Computed values

compound  symmetry  system  theory  remark  result
4H-SiC  P63mc  N on C's site next to interstitial N, on the quasi-cubic site of C, net spin 0 μB at charge +2 and 1 μB at charge +1  DFT-r2SCAN  the pair isn't bound at some charges; such energies were too low in their lab check  photon energy of vertical emission on electron capture at charge +2, if radiative 2.09 eV; vertical valence-band-to-defect transition energy, initial charge +2 0.52 eV
ordered Hf0.5Zr0.5O2  No. 7  Si(Hf)–V(O) center, on the O sublattice with 2 Hf and 2 Zr neighbours, average bond length 2.19 Å, total magnetization 1 μB for q = +1 and 0 μB for q = 0, in a metastable structure at q = 0  DFT-HSE06  one charge is never the lowest (negative U); such energies were too low in their lab check  photon energy of vertical emission on electron capture at charge +1, if radiative 0.57 eV; vertical optical ionization energy, electron to the conduction band, initial charge state 0 2.31 eV
hexagonal GaN  -  O(N)–V(Ga) center, total magnetic moment 1 μB for q = +1 and 2 μB for q = 0  DFT-r2SCAN  the spin is unsure; may be a broken-symmetry spin state; such energies were too low in their lab check  photon energy of vertical emission on electron capture at charge +1, if radiative 1.78 eV; vertical valence-band-to-defect transition energy, initial charge +1 0.59 eV
α-Al2O3  R-3c  interstitial W, net spin 1 μB at charge -1 and 0 μB at charge -2  DFT-HSE06  one charge is never the lowest (negative U); such energies were too low in their lab check  photon energy of vertical emission on electron capture at charge -1, if radiative 0.20 eV; vertical optical ionization energy, electron to the conduction band, initial charge state -2 2.35 eV; vertical emission energy for recombination of a valence band hole with the defect in charge state -2 5.76 eV; vertical valence-band-to-defect transition energy, initial charge -1 7.91 eV
monoclinic HfO2  P21/c  Mg on Hf's site next to Ti on Hf's site, net spin 0 μB at charge 0 and 1 μB at charge -1, in a metastable form at charge -1  DD-r2SCAN  one charge is never the lowest (negative U); the host also self-traps holes; such values missed their lab check  vertical emission energy for recombination of a valence band hole with the defect in charge state -1 2.88 eV; vertical valence-band-to-defect transition energy, initial charge 0 5.21 eV
zinc-blende GaAs  -  Sn(Ga)–V(As) center, total magnetic moment 0 μB for q = +2 and 1 μB for q = +1  DD-r2SCAN  one charge is never the lowest (negative U); such values missed their lab check  photon energy of vertical emission on electron capture at charge +2, if radiative 0.20 eV; vertical optical ionization energy, electron to the conduction band, initial charge state +1 1.03 eV; vertical emission energy for recombination of a valence band hole with the defect in charge state +1 0.32 eV; vertical valence-band-to-defect transition energy, initial charge +2 1.15 eV
α-quartz SiO2  -  C(Si)–V(O) center, total magnetic moment 0 μB for q = 0 and 1 μB for q = -1, metastable configuration at q = 0  DFT-r2SCAN  it has rearranged away from the named sites; such energies were too low in their lab check  photon energy of vertical emission on electron capture at charge 0, if radiative 0.69 eV; vertical optical ionization energy, electron to the conduction band, initial charge state -1 3.85 eV; vertical emission energy for recombination of a valence band hole with the defect in charge state -1 2.76 eV; vertical valence-band-to-defect transition energy, initial charge 0 5.91 eV
β-Si3N4  No. 176  Hf(Si)–V(N) center, N site with 3 Si ligands, mean bond length 1.73 Å, net spin moment 0 μB when the charge is +1 and 1 μB when it is 0  DFT-HSE06  such energies were too low in their lab check  photon energy of vertical emission on electron capture at charge +1, if radiative 2.74 eV; vertical optical ionization energy, electron to the conduction band, initial charge state 0 4.45 eV; vertical emission energy for recombination of a valence band hole with the defect in charge state 0 1.31 eV; vertical valence-band-to-defect transition energy, initial charge +1 3.02 eV
wurtzite AlN  -  As(N), total magnetic moment 1 μB for q = +3 and 2 μB for q = +2  HISS  the spin is unsure; a lower electronic state was found; such values missed their lab check  photon energy of vertical emission on electron capture at charge +3, if radiative 2.90 eV; vertical valence-band-to-defect transition energy, initial charge +3 3.71 eV
monoclinic ZrO2  No. 14  Se(O), O site type: 4 × Zr at mean 2.21 Å, spin polarization 0 μB at q = +4 and 1 μB at q = +3, metastable minimum used for q = +3  DD-r2SCAN  it has rearranged away from the named sites; one charge is never the lowest (negative U); such values missed their lab check  photon energy of vertical emission on electron capture at charge +4, if radiative 0.99 eV; vertical optical ionization energy, electron to the conduction band, initial charge state +3 5.12 eV
diamond cubic Si  Fd-3m  Sb on Si's site next to Te on Si's site, net spin 1 μB at charge +2 and 0 μB at charge +1  DD-r2SCAN  it has rearranged away from the named sites; the pair isn't bound at some charges; such values missed their lab check  photon energy of vertical emission on electron capture at charge +2, if radiative 0.60 eV; vertical valence-band-to-defect transition energy, initial charge +2 0.54 eV
beta-Ga2O3  No. 12  Fe(Ga)–H(i) center, Ga site with 6 O ligands, mean bond length 2.00 Å, net spin moment 4 μB when the charge is +2 and 5 μB when it is +1  DFT-r2SCAN  the pair isn't bound at some charges; such energies were too low in their lab check  photon energy of vertical emission on electron capture at charge +2, if radiative 1.76 eV
wurtzite ZnO  P63mc  vanadium (V, which isn't a vacancy) on Zn's site, net spin 0 μB at charge +3 and 1 μB at charge +2  HISS  such values missed their lab check  photon energy of vertical emission on electron capture at charge +3, if radiative 1.43 eV; vertical valence-band-to-defect transition energy, initial charge +3 2.03 eV
HfSiO4  I41/amd  Cu on Hf's site, net spin 4 μB at charge +1 and 3 μB at charge 0  HISS  the same atoms are lower as another defect; the spin is unsure; a lower electronic state was found; such values missed their lab check  photon energy of vertical emission on electron capture at charge +1, if radiative 5.60 eV; vertical valence-band-to-defect transition energy, initial charge +1 2.61 eV
h-BN  P63/mmc  C on B's site, net spin 0 μB at charge +1 and 1 μB at charge 0  DFT-r2SCAN  such energies were too low in their lab check  photon energy of vertical emission on electron capture at charge +1, if radiative 1.32 eV; vertical optical ionization energy, electron to the conduction band, initial charge state 0 2.29 eV; vertical emission energy for recombination of a valence band hole with the defect in charge state 0 2.49 eV; vertical valence-band-to-defect transition energy, initial charge +1 3.47 eV
C  Fd-3m  Mg on C's site next to a vacancy of C, net spin 3 μB at charge -1 and 2 μB at charge -2  DD-r2SCAN  the spin is unsure; such values missed their lab check  photon energy of vertical emission on electron capture at charge -1, if radiative 2.21 eV; vertical optical ionization energy, electron to the conduction band, initial charge state -2 2.45 eV; vertical emission energy for recombination of a valence band hole with the defect in charge state -2 3.14 eV; vertical valence-band-to-defect transition energy, initial charge -1 3.38 eV